First-principles data

LDA predicts that InBi (P2/m) (P2/m order with 42% unlike pairs) (remark: doubtful: it includes the strain energy of another functional's geometry) has an energy relative to the P2/m order with 50% unlike pairs of 14.10 meV/atom.